monoclinic Sn2Si4C5Ge (Pm, no. 6), neutral C-on-Sn antisite (4-fold site), supercell of 24 atoms / DFT-LDA / density of states within about 0.4 eV of the Fermi energy: 0.141 states/eV per atom